1. hexagonal LaHCl2 (P6_3/mmc), neutral lanthanum vacancy, 32 atoms/cell: rVV10 net magnetic moment of the simulation cell (spin only) 1 μB, largest atomic spin magnetic moment 0.452 μB